DFT results

Task: estimate the r2SCAN+rVV10 result for AgCuGaAlS$_{4}$ in I$\bar{4}$.
Answer: bulk elastic modulus 82 GPa

Q: What does r2SCAN+U+rVV10 give for CaCuMg$_{14}$O$_{16}$ in Pmmm?
A: The bulk elastic modulus is 165 GPa.

Task: estimate the r²SCAN result for K$_{3}$CuO$_{2}$ in P4$_{1}$2$_{1}$2.
Answer: bulk elastic modulus 28 GPa

Task: estimate the r²SCAN result for TaW$_{3}$C$_{4}$ in P6$_{3}$/mmc.
Answer: bulk elastic modulus 379 GPa

Q: What does r²SCAN give for Ni3GeSi5 in Cmce?
A: The bulk elastic modulus is 154 GPa.

Q: What does r²SCAN give for Sc$_{2}$Hf$_{3}$B$_{2}$C$_{4}$ in R$\bar{3}$m?
A: The bulk elastic modulus is 207 GPa.

Task: estimate the r2SCAN+rVV10 result for Cd$_{6}$SnSe$_{4}$S$_{4}$ in P$\bar{4}$2m.
Answer: bulk elastic modulus 46 GPa

Q: What does r2SCAN+rVV10 give for Dy$_{2}$Se$_{2}$S in Immm?
A: The bulk elastic modulus is 53 GPa.

Q: What does r2SCAN+rVV10 give for Co$_{2}$Ni$_{5}$Ga$_{4}$Sb$_{4}$ in R3m?
A: The bulk elastic modulus is 143 GPa.

Task: estimate the r²SCAN result for Ni$_{13}$OsZn$_{6}$Ga$_{4}$ in P1.
Answer: bulk elastic modulus 187 GPa

Task: estimate the PBEsol result for Ti$_{5}$CuSb$_{3}$ in P6$_{3}$/mcm.
Answer: bulk elastic modulus 133 GPa

Q: What does r²SCAN give for BaPdO$_{3}$ in P6$_{3}$/mmc?
A: The bulk elastic modulus is 116 GPa.

Task: estimate the r²SCAN result for Y$_{2}$GaSn in P2$_{1}$/m.
Answer: bulk elastic modulus 72 GPa

Q: What does r²SCAN give for ScNb$_{3}$C$_{3}$ in I4$_{1}$32?
A: The bulk elastic modulus is 210 GPa.

Task: estimate the r²SCAN result for Li$_{9}$Hf$_{27}$N$_{32}$ in R$\bar{3}$m.
Answer: bulk elastic modulus 218 GPa

Q: What does r²SCAN give for Os$_{3}$Ir in Pmmn?
A: The bulk elastic modulus is 420 GPa.